compound & symmetry & functional & remark & net magnetic moment [μB per atom] & measured \\
\hline
hexagonal CaCdSn & P$\bar{6}$2m, no. 189 & r2SCAN+rVV10 & - & 0.00 & - \\
orthorhombic RhBi$_3$ & Pnma, no. 62 & DFT (PBE) & - & 0.00 & - \\
CsLi5O3 & Pmma & DFT (PBE) & - & 0.00 & - \\
monoclinic Sr$_3$Si$_2$As$_4$ & C2/c, no. 15 & DFT (PBE) & - & 0.00 & - \\
epsilon-Fe$_3$N & - & DFT (PBE) & - & 1.53 & saturation moment per atom 1.51 μB (average per Fe atom) \\
orthorhombic La$_2$CeO$_5$ & Pbam, no. 55 & DFT (r2SCAN) & - & 0.00 & - \\
orthorhombic Sc$_2$Ni$_3$Si$_4$ & Cmce, no. 64 & DFT (PBE) & - & 0.00 & - \\
orthorhombic ZnWMoO$_4$ & Ima2, no. 46 & r2SCAN+U & - & 0.00 & - \\
tetragonal RbAuTe$_2$ & P4/mbm, no. 127 & DFT (r2SCAN) & - & 0.00 & - \\
rhombohedral LiMo$_2$O$_4$ & R3m, no. 160 & DFT (r2SCAN) & the magnetic order is undecided & 0.00 & - \\
orthorhombic GaAlTe$_2$ & Pna2$_1$, no. 33 & r2SCAN+D4 & - & 0.00 & - \\
tetragonal PuMnH$_8$ & P$\bar{4}$n2, no. 118 & DFT (r2SCAN) & - & 0.50 & - \\
tetragonal Cs$_4$CuO$_4$ & P$\bar{4}$2$_1$c, no. 114 & DFT (r2SCAN) & the magnetic order is undecided & 0.33 & - \\
tetragonal K$_2$BaTiS$_4$ & I$\bar{4}$2m, no. 121 & r2SCAN+rVV10 & - & 0.00 & - \\
rhombohedral Mn$_2$O$_3$ & R$\bar{3}$, no. 148 & r2SCAN+U+rVV10 & - & 0.00 & - \\
orthorhombic CsTlBaTe$_3$ & Cmcm, no. 63 & DFT (PBE) & - & 0.00 & - \\
tetragonal NaCl & P4$_2$/mnm, no. 136 & DFT (r2SCAN) & - & 0.00 & - \\
tetragonal CuCo$_2$InTe$_4$ & I$\bar{4}$2m, no. 121 & r2SCAN+rVV10 & - & 0.00 & - \\
AgPdCrF6 & Cm & r2SCAN+U & - & 0.00 & - \\
K2MgH4 & I4/mmm & hybrid DFT (HSE06) & - & 0.00 & - \\
tetragonal Li$_3$Mg$_3$Cu$_2$ & I$\bar{4}$m2, no. 119 & DFT (r2SCAN) & - & 0.00 & - \\
hexagonal RbFe$_2$F$_7$ & P$\bar{6}$2m, no. 189 & r2SCAN+U & - & 0.00 & - \\
rhombohedral LiPtF$_6$ & R$\bar{3}$, no. 148 & DFT (r2SCAN) & - & 0.12 & - \\
CeCo2Si2 & I4/mmm & DFT (PBE) & - & 0.00 & - \\
tetragonal CsGaCl$_4$ & I$\bar{4}$, no. 82 & r2SCAN+rVV10 & - & 0.00 & - \\
orthorhombic RuAsS & Fdd2, no. 43 & DFT (r2SCAN) & - & 0.00 & - \\
cubic Li$_2$AuAs & F$\bar{4}$3m, no. 216 & DFT (r2SCAN) & - & 0.00 & - \\
cubic PtIn$_2$ & Fm$\bar{3}$m, no. 225 & DFT (PBE) & - & 0.00 & - \\
rhombohedral K$_2$Te$_7$ & R$\bar{3}$, no. 148 & r2SCAN+rVV10 & - & 0.00 & - \\
Rb4PdC16Br6 & Cm & r2SCAN+rVV10 & - & 0.00 & - \\
tetragonal NaCuS & P4/nmm, no. 129 & optB88-vdW & - & 0.00 & - \\
Ca2MnWO6 & R3 & r2SCAN+U & - & 0.00 & - \\